Simulation summary

| compound | symmetry | case | method | remark | result |
|---|---|---|---|---|---|
| beta-silicon carbide | - | Ag_Si center, charge state 0, 3 unpaired spins, defect concentration 1e20 cm⁻³ | PBEsol (partly with r²SCAN force constants) + T-matrix and Boltzmann transport | the same calculation in r2SCAN missed its lab check; leaves out scattering by the defect's spin or reorientation; may not be converged in the phonon mesh; from a small supercell, whose images affect the defect strongly | phonon thermal conductivity at room temperature with the defect's mass mismatch but unchanged force constants 202 W/(m·K); lattice thermal conductivity at room temperature with defect scattering from force-constant changes only 273 W/(m·K) |
| wurtzite AlN | P63mc | Cl on N's site, neutral, Cl relaxed off the site, 1e20 defects/cm³ | r²SCAN + T-matrix and Boltzmann transport | this method missed its lab check; the change in the bonds probably reaches beyond the atoms calculated | lattice thermal conductivity perpendicular to the c axis at room temperature 92.5 W/(m·K); phonon thermal conductivity parallel to the c-axis at room temperature 104 W/(m·K) |
| gallium arsenide (GaAs) | - | Au_Ga center, charge state -2, free-carrier scattering neglected, defect concentration 1 × 10²⁰ cm⁻³ | r²SCAN + T-matrix and Boltzmann transport | this method missed its lab check on dopants that give free carriers; the defect's scattering is probably a little low | phonon thermal conductivity kph at room temperature for a Casimir length of 20 nm 5.42 W/(m·K); phonon thermal conductivity kph at room temperature for a Casimir length of 100 nm 10.2 W/(m·K); phonon thermal conductivity kph at room temperature for a Casimir length of 1000 nm 15.7 W/(m·K) |
| diamond cubic Si | Fd-3m | C on Si's site, neutral | r²SCAN + T-matrix and Boltzmann transport | this method missed its lab check | κph (T = 300 K, n_def = 1 × 10¹⁷ cm⁻³) 165 W/(m·K); lattice thermal conductivity at room temperature for a defect concentration of 1 × 10¹⁸ cm⁻³ 164 W/(m·K); phononic thermal conductivity at room temperature with 1 × 10¹⁹ defects per cubic centimetre 156 W/(m·K); κL at room temperature with 1 × 10²⁰ defects/cm³ 120 W/(m·K); lattice thermal conductivity κL (300 K, 1e21 defects/cm³) 67.4 W/(m·K) |
| diamond (carbon) | - | Y_C center, q = -1, without phonon-carrier scattering | HSE06 (partly with r²SCAN force constants) + T-matrix and Boltzmann transport | the same calculation in r2SCAN missed its lab check on dopants that give free carriers; rough, as it's largely extrapolated to long waves; from a small supercell, whose images affect the defect strongly | lattice thermal conductivity κL (300 K, 1e21 defects/cm³) 82.5 W/(m·K) |